DFT results

Calculations on CoCuAl (F-43m) with PBEsol yield an elastic Debye temperature θ_D of 196.2 K. Calculations on MnFePtNi (P4mm) with PBEsol yield an elastic Debye temperature θ_D of 394.5 K. Calculations on AlB2-type TaB2 with r²SCAN yield an elastic Debye temperature θ_D of 650.0 K. In the lab, TaB2 (P6/mmm) shows a Debye temperature of 545 K. Calculations on CaPdCoP2 (I-4m2) with PET-OMat-S (machine-learned potential) yield an elastic Debye temperature θ_D of 434.8 K. Calculations on Zn4S2SeTe (P3m1) with PBE yield an elastic Debye temperature θ_D of 278.3 K. With PET-OMAD-S+D3(BJ) (machine-learned potential), we obtain for B2AlSb3 (C222_1) an elastic Debye temperature θ_D of 356.5 K. Calculations on Cd3Zn3SSe5 (P3m1) with PBE yield an elastic Debye temperature θ_D of 219.2 K. Calculations on MgPb3 (P-6m2) with PBE yield an elastic Debye temperature θ_D of 102.3 K. With PBEsol, we obtain for MgCd2ZnTe4 (P3m1) an elastic Debye temperature θ_D of 172.4 K. With PBE, we obtain for TiGeO4 (Cmmm) (fixed SnGeO4 cell) an elastic Debye temperature θ_D of 668.5 K. With PBEsol, we obtain for ScAlP2 (P4/mmm) an elastic Debye temperature θ_D of 538.9 K. Calculations on cubic perovskite KBiO3 (under 2 GPa) with PBEsol yield an elastic Debye temperature θ_D of 451.0 K. Calculations on AsCuS2 (P3m1) with WC yield an elastic Debye temperature θ_D of 339.2 K. Calculations on hexagonal diamond Si (P6_3/mmc) with PBE yield an elastic Debye temperature θ_D of 625.1 K. When Si (diamond, Fd-3m) is measured, the Debye temperature is 645 K (300 K). Calculations on MgCdZnTe3 (P3m1) with r²SCAN yield an elastic Debye temperature θ_D of 188.6 K. With PET-OMAD-S (machine-learned potential), we obtain for SnSi5 (P2/m) an elastic Debye temperature θ_D of 420.5 K.